Computed values

Crystal & Case & Theory & Remark & Result \\
\hline
a-InGaZnO (In:Ga:Zn = 4:1:1) & O vacancy with one H 2.0 Å away (charge 0; as H on metal; the missing O was bonded to 3 In and 1 Zn; the metals nearest to the vacant site are In at 1.9 Å, Ga at 1.9 Å, In at 2.5 Å, In at 3.0 Å and Zn at 3.0 Å) & LAK on r2SCAN geometries & not checked against measurements; a learned potential made the glass; the structure isn't a minimum in HSE06; it may ionize in a larger cell; this form is never the stable one in HSE06 & standard deviation of the whole ESR pattern from In, Ga and H hyperfine splittings 127.5 mT; standard deviation of the whole ESR pattern from In, Ga and H hyperfine splittings (without the nucleus that adds most) 47.6 mT; participation ratio of the spin (as a share of a cell of about 170 atoms) 0.052 \\
a-InGaZnO4 model prepared by cooling at 270 K/ps & O vacancy holding one H (charge 0; as H on metal; the missing O was bonded to 2 In and 1 Ga; nearest metals In at 2.0 Å, In at 2.1 Å, Ga at 2.2 Å, Ga at 3.4 Å and In at 3.5 Å) & LAK on r2SCAN geometries & not checked against measurements; a learned potential made the glass; the structure isn't a minimum in HSE06; this form is never the stable one in HSE06 & standard deviation of the whole ESR pattern from In, Ga and H hyperfine splittings 318.4 mT; standard deviation of the whole ESR pattern from In, Ga and H hyperfine splittings (without the nucleus that adds most) 79.9 mT; participation ratio of the spin (as a share of a cell of about 170 atoms) 0.052 \\
a-InGaZnO (In:Ga:Zn = 2:1:1) & O vacancy with one H 3.2 Å away (charge 0; as H on metal; the missing O was bonded to 2 Ga and 1 Zn; the metals nearest to the vacant site are Ga at 1.8 Å, In at 1.9 Å, Zn at 1.9 Å, Ga at 3.2 Å and Ga at 3.3 Å) & r²SCAN & not checked against measurements; a learned potential made the glass; this form is never the stable one in HSE06 & standard deviation of the whole ESR pattern from In, Ga and H hyperfine splittings 99.9 mT; standard deviation of the whole ESR pattern from In, Ga and H hyperfine splittings (without the nucleus that adds most) 67.3 mT; participation ratio of the spin (as a share of a cell of about 170 atoms) 0.046 \\
amorphous In-Zn-O with In:Zn = 1:2 & O vacancy holding one H (charge 0; with one electron trapped on metals) & LAK on r2SCAN geometries & not checked against measurements; a learned potential made the glass; such forms are almost never the stable ones; most sites may ionize in a larger cell & standard deviation of the whole ESR pattern from In, Ga and H hyperfine splittings (mean over 9 sites) 189.9 mT; standard deviation of the whole ESR pattern from In, Ga and H hyperfine splittings (lowest of 9 sites) 4.9 mT; standard deviation of the whole ESR pattern from In, Ga and H hyperfine splittings (highest of 9 sites) 602.8 mT; scatter (1σ) of the standard deviation of the whole ESR pattern from In, Ga and H hyperfine splittings (over 9 sites) 189.3 mT \\